DFT results

| Compound | Space group | Case | Functional | Remark | Lowest plasmon energy for the electric field along the most conductive direction or averaged over directions [eV] |
|---|---|---|---|---|---|
| CoGePb | F-43m, cubic | - | r2SCAN, for the best-conducting or the mean polarisation | above a zero of ε1 at 0.94 eV that is too damped to count | 15.07 |
| La$_3$SrTe$_4$ | R-3m, rhombohedral | - | r2SCAN+rVV10, for the best-conducting or the mean polarisation | above a zero of ε1 at 1.62 eV that is too damped to count | 10.33 |
| SbSnTi$_6$ | Pm-3, cubic | wavelength: 633, thickness: 10 | PBEsol, for the best-conducting or the mean polarisation | above a zero of ε1 at 2.20 eV that is too damped to count | 16.72 |
| CoMnP | Pnma, orthorhombic | - | r2SCAN, for the best-conducting or the mean polarisation | above a zero of ε1 at 0.29 eV that is too damped to count | 22.19 |
| CoFe$_2$Sn$_3$ | Cmmm, orthorhombic | - | r2SCAN, for the best-conducting or the mean polarisation | above a zero of ε1 at 3.47 eV that is too damped to count | 15.58 |
| Y3Cu2In3 | P-62m | - | r2SCAN+rVV10, for the best-conducting or the mean polarisation | above a zero of ε1 at 2.20 eV that is too damped to count | 12.84 |
| CuS$_8$Zr$_4$ | F-43m, cubic | - | r2SCAN, for the best-conducting or the mean polarisation | - | 0.78 |
| N$_4$YZr$_4$ | I4/m, tetragonal | - | r2SCAN, for the best-conducting or the mean polarisation | above a zero of ε1 at 3.19 eV that is too damped to count | 14.48 |
| Zr8C3N2 | C2/m | - | r2SCAN, for the best-conducting or the mean polarisation | above a zero of ε1 at 1.27 eV that is too damped to count | 16.78 |
| Hf$_2$NZn | Cmcm, orthorhombic | - | r2SCAN, for the best-conducting or the mean polarisation | above a zero of ε1 at 1.69 eV that is too damped to count | 16.09 |
| Ga$_4$Ho$_3$ | Immm, orthorhombic | - | r2SCAN+rVV10, for the best-conducting or the mean polarisation | above a zero of ε1 at 0.88 eV that is too damped to count | 14.10 |
| AsCuGeHf | P4/nmm, tetragonal | - | r2SCAN, for the best-conducting or the mean polarisation | above a zero of ε1 at 1.53 eV that is too damped to count | 18.45 |
| CaMg$_4$Zn | Pmma, orthorhombic | wavelength: 300, thickness: 10 | PBEsol, for the best-conducting or the mean polarisation | - | 10.32 |
| Ta5Sb4 | I4/m | - | r2SCAN, for the best-conducting or the mean polarisation | above a zero of ε1 at 0.40 eV that is too damped to count | 19.36 |
| Se$_3$Y$_4$Zn | I4/mmm, tetragonal | - | r2SCAN, for the best-conducting or the mean polarisation | above a zero of ε1 at 0.73 eV that is too damped to count | 12.07 |
| HfSeI | P42/mmc | - | r2SCAN, for the best-conducting or the mean polarisation | above a zero of ε1 at 1.61 eV that is too damped to count | 7.27 |
| elemental bismuth | Im-3m, cubic | - | r2SCAN+rVV10, for the best-conducting or the mean polarisation | - | 15.49 |
| Al$_2$B$_2$Co$_3$ | Cmmm, orthorhombic | - | r2SCAN, for the best-conducting or the mean polarisation | above a zero of ε1 at 1.38 eV that is too damped to count | 21.91 |
| Mo12NiSi3 | Pmmm | - | r2SCAN, for the best-conducting or the mean polarisation | above a zero of ε1 at 1.33 eV that is too damped to count | 23.16 |
| PtSr$_4$ | Cmce, orthorhombic | - | r2SCAN, for the best-conducting or the mean polarisation | above a zero of ε1 at 0.39 eV that is too damped to count | 5.10 |
| MgS$_3$Sc$_2$ | I4/mmm, tetragonal | - | r2SCAN, for the best-conducting or the mean polarisation | - | 2.43 |
| AsCuGeZr | P4/nmm, tetragonal | - | r2SCAN, for the best-conducting or the mean polarisation | above a zero of ε1 at 1.24 eV that is too damped to count | 18.04 |
| Sc4GeTe3 | Cmmm | - | r2SCAN, for the best-conducting or the mean polarisation | above a zero of ε1 at 1.04 eV that is too damped to count | 16.46 |
| In$_3$Mg$_4$ | Immm, orthorhombic | - | r2SCAN, for the best-conducting or the mean polarisation | - | 11.68 |